Computed values

With ωB97M-V//r2SCAN+rVV10, we obtain for (cyclopentadienyl)trimethoxohafnium adsorbed on a full inhibitor layer of butanethiol (bound by BuSH + OH* → C4H9S* + H2O; 3.3 per nm²), less one molecule per cell, on OH-terminated amorphous HfO<sub>2</sub> (6.7 OH nm⁻²) (1.19 nm² surface unit cell) (remark: not checked against measurements; one patch of a glass that a learned potential made) an energy of molecular adsorption, with negative values meaning bound of -1.74 eV.